{"formula": "Al/Ta co-substituted rutile TiO2 (1 Al and 1 Ta per 8 f.u., each replacing one Ti)", "case": "lowest arrangement found, (001) film at -2% biaxial strain, space group Cm, the ideal rutile cell's axes a ≤ b", "xc": "LDA", "remark": "not checked against measurements; the cell is polar, so this may be a frozen ferroelectric's response; undoped rutile TiO2 comes out much too soft; includes local shifts around the defects", "ionic polarization from formal charges [μC/cm²]": 6.1}
{"formula": "rutile TiO2 with 2 Al for Ti and 1 O vacancy in 8 formula units", "case": "lowest arrangement found, (001) film at +2% biaxial strain, space group Cm, the ideal rutile cell's axes a ≤ b", "xc": "PBEsol", "remark": "not checked against measurements; the cell is polar, so this may be a frozen ferroelectric's response; undoped rutile TiO2 comes out much too soft; includes local shifts around the defects", "ionic polarization from formal charges [μC/cm²]": 16.0}
{"formula": "Ruddlesden-Popper Sr3Ti2O7 with 4 Ba for Sr in 2 formula units", "case": "lowest arrangement found, stress-free, space group Fmm2, the ideal Ruddlesden-Popper cell's axes a ≤ b", "xc": "r2SCAN+rVV10", "remark": "not checked against measurements; functionals disagree on whether it's polar; the cell is polar, so this may be a frozen ferroelectric's response; includes local shifts around the defects", "ionic polarization from formal charges [μC/cm²]": 8.8}
{"formula": "rutile-type TiO2 with 1 substitutional Dy on the Ti sublattice and 1 interstitial H per 8-formula-unit cell", "case": "lowest arrangement found, stress-free, space group P1, the ideal rutile cell's axes a ≤ b", "xc": "r2SCAN+rVV10", "remark": "not checked against measurements; the cell is polar, so this may be a frozen ferroelectric's response; undoped rutile TiO2 comes out much too soft; includes local shifts around the defects", "ionic polarization from formal charges [μC/cm²]": 16.6}
{"formula": "TiO2:Y (rutile, 2 Y_Ti + 1 V_O in 8 f.u.)", "case": "lowest arrangement found, (110) film clamped to the lattice of RuO2, space group Cm, the ideal rutile cell's axes a ≤ b", "xc": "PBEsol", "remark": "not checked against measurements; the rutile cell is partly reconstructed; for one orientation of the dopants; the cell is polar, so this may be a frozen ferroelectric's response; undoped rutile TiO2 comes out much too soft; includes local shifts around the defects", "ionic polarization from formal charges [μC/cm²]": 2.1}
{"formula": "Ruddlesden-Popper Sr2TiO4 with 1 La for Sr and 1 Na for Sr in 4 formula units", "case": "lowest arrangement found, stress-free, space group Cm, the ideal Ruddlesden-Popper cell's axes a ≤ b", "xc": "PBEsol", "remark": "not checked against measurements; the cell is polar, so this may be a frozen ferroelectric's response; includes local shifts around the defects", "ionic polarization from formal charges [μC/cm²]": 5.5}
{"formula": "Ga/V co-substituted rutile TiO2 (1 Ga and 1 V per 8 f.u., each replacing one Ti)", "case": "lowest arrangement found, stress-free, space group P1, the ideal rutile cell's axes a ≤ b", "xc": "PBEsol", "remark": "not checked against measurements; the cell is polar, so this may be a frozen ferroelectric's response; undoped rutile TiO2 comes out much too soft; includes local shifts around the defects", "ionic polarization from formal charges [μC/cm²]": 13.9}
{"formula": "perovskite SrTiO3 with 1 W for Ti and 1 Sr vacancy in 8 formula units", "case": "lowest arrangement found, stress-free, space group R3, pseudocubic axes a ≤ b ≤ c", "xc": "PBEsol", "remark": "not checked against measurements; the cell is polar, so this may be a frozen ferroelectric's response; omits the quantum motion that keeps real SrTiO3 non-polar; includes local shifts around the defects", "ionic polarization from formal charges [μC/cm²]": 14.6}
{"formula": "TiO2:Be,F (rutile, 1 Be_Ti + 2 F_O in 8 f.u.)", "case": "lowest arrangement found, stress-free, space group Cm, the ideal rutile cell's axes a ≤ b", "xc": "r2SCAN+rVV10", "remark": "not checked against measurements; the cell is polar, so this may be a frozen ferroelectric's response; undoped rutile TiO2 comes out much too soft; includes local shifts around the defects", "ionic polarization from formal charges [μC/cm²]": 14.0}
{"formula": "In/W co-substituted rutile TiO2 (2 In and 1 W per 8 f.u., each replacing one Ti)", "case": "lowest arrangement found, stress-free, space group Imm2, the ideal rutile cell's axes a ≤ b", "xc": "r2SCAN+rVV10", "remark": "not checked against measurements; the cell is polar, so this may be a frozen ferroelectric's response; undoped rutile TiO2 comes out much too soft; includes local shifts around the defects", "ionic polarization from formal charges [μC/cm²]": 13.7}
{"formula": "Ba-site-substituted BaZrO3 in the perovskite structure (2 Ca per 8 f.u.)", "case": "one quasi-random cell, stress-free, space group Pmm2, pseudocubic axes a ≤ b ≤ c", "xc": "LDA", "remark": "not checked against measurements; the perovskite cell's tilts and polarity may come from its cation order; the cell is polar, so this may be a frozen ferroelectric's response; includes local shifts around the defects", "ionic polarization from formal charges [μC/cm²]": 7.7}
{"formula": "rutile TiO2 with 1 Mg for Ti and 1 O vacancy in 8 formula units", "case": "lowest arrangement found, (001) film at -2% biaxial strain, space group Cm, the ideal rutile cell's axes a ≤ b", "xc": "r2SCAN+rVV10", "remark": "not checked against measurements; the cell is polar, so this may be a frozen ferroelectric's response; undoped rutile TiO2 comes out much too soft; includes local shifts around the defects", "ionic polarization from formal charges [μC/cm²]": 15.5}